Calculations on Mg6Ni16Si7 [Fm-3m] with r2SCAN meta-GGA yield an average volume per atom of 12.1 A^3/atom.
Calculations on K4Ta2S11 [P-1] with r2SCAN+rVV10 yield a theoretical lowest direct energy gap with spin–orbit effects of 1.94 eV.
Calculations on SrAu$_2$GaAl [P4/nmm] with r2SCAN meta-GGA yield an interband ε$_2$ at 0.5 eV of 84, an interband ε$_2$ at 0.75 eV of 62, an interband ε$_2$ at 1 eV of 45, an interband ε$_2$ at 1.25 eV of 33, an interband ε$_2$ at 1.5 eV of 26 and an interband ε$_2$ at 2 eV of 14.
With r2SCAN meta-GGA, we obtain for MgTaFe$_4$ [F$\bar{4}$3m] a N(E$_F$) of 0.39 per eV per atom.
With r2SCAN+rVV10, we obtain for Sb(CH$_3$)(N$_3$)$_2$ [P$\bar{1}$] a n(N 2p) per atom summed over filled states of 3.2, a VBM-referenced center of mass of the occupied N 2p partial DOS of -5.17 eV, a n(H 1s) per atom summed over filled states of 0.6 and a VBM-referenced center of mass of the occupied H 1s partial DOS of -4.76 eV.
Calculations on Ta$_3$NbC$_2$As$_2$ [P3m1] with r2SCAN meta-GGA yield a hyperbolic window width of 0.00 eV and an average interband dielectric loss factor ε″ over the 800–2500 nm band of 28.
Calculations on Cs2TbYS4 [P-3m1] with r2SCAN+rVV10 yield a nearest-neighbour Tb–S distance of 2.77 angstrom, a nearest-neighbour Y–S distance of 2.77 angstrom and a nearest-neighbour Cs–S distance of 3.45 angstrom.
As measured, La5AgTi2O7S5 (Pnma) has a band gap of 2.2 eV. With HSE06 hybrid DFT, we obtain for La$_5$AgTi$_2$O$_7$S$_5$ [Pnma] a theoretical band gap E$_g$ of 2.71 eV.
With r2SCAN+U+rVV10, we obtain for Mn$_3$SnCl$_8$ [R$\bar{3}$m] a n(Mn 3d) per atom summed over filled states of 5.2, a VBM-referenced center of mass of the occupied Mn 3d partial DOS of -3.66 eV, a n(Sn 5s) per atom summed over filled states of 2.0, a VBM-referenced center of mass of the occupied Sn 5s partial DOS of -4.57 eV, a n(Sn 5p) per atom summed over filled states of 1.4 and a n(Cl 3p) per atom summed over filled states of 5.6.
With r2SCAN+rVV10, we obtain for C$_7$H$_7$IO [Pca2$_1$] an average electron effective mass of 3.90 mₑ.
With r2SCAN meta-GGA, we obtain for CuAg$_5$ [Cm] a reflectance at a wavelength of 450 nm of 69 %, a reflectance at a wavelength of 550 nm of 81 %, a reflectance at a wavelength of 633 nm of 90 % and a reflectance at a wavelength of 650 nm of 91 %.
With r2SCAN meta-GGA, we obtain for Ti3Al3C5 [P63/mmc] a formation enthalpy of -0.59 eV atom⁻¹.
Calculations on Sr$_2$Cu$_6$P$_3$ [P$\bar{6}$2m] with r2SCAN meta-GGA yield an interband ε$_2$ at 0.5 eV of 9.5, an interband ε$_2$ at 0.75 eV of 12, an interband ε$_2$ at 1 eV of 11, an interband ε$_2$ at 1.25 eV of 12, an interband ε$_2$ at 1.5 eV of 13 and an interband ε$_2$ at 2 eV of 14.
Calculations on Sr$_2$YAg$_5$S$_6$ [C2/m] with r2SCAN meta-GGA yield a bulk modulus B of 62 GPa.
With r2SCAN+U, we obtain for GaCrCl$_2$F [P4/mmm] a conduction-band effective mass parallel to the ab plane of 0.41 mₑ and an electron m* (∥ c) of 0.25 mₑ.
With r2SCAN shifted to the HSE06 gap, we obtain for KCO$_2$N$_5$ [P2$_1$/c] a direct optical absorption onset E$_{onset}$ at 1 μm⁻¹ of 4.24 eV, a theoretical absorption threshold measured from the band-gap energy of 0.04 eV, a direct optical absorption onset E$_{onset}$ at 10 μm⁻¹ of 4.35 eV, a direct optical absorption coefficient α at λ = 589 nm of 0.00 per μm and a theoretical maximum power conversion efficiency of a 0.5 μm thick solar cell from direct absorption of 0.0 %.